Simulation summary

| Compound | Space group | Functional | Remark | Result |
|---|---|---|---|---|
| V2SiO6 | C2/m | r2SCAN+U | the magnetic order is undecided | largest atomic moment 0.74 μB; magnetisation 0.22 T; lead of parallel spins over the best other order 0.0 meV per magnetic atom |
| Cr4CH3 | Pm-3m | r2SCAN | - | density 6.04 g/cm³; energy above competing phases 83 meV/atom; cohesive energy 3.61 eV/atom; states at Fermi level 0.24 per eV per atom |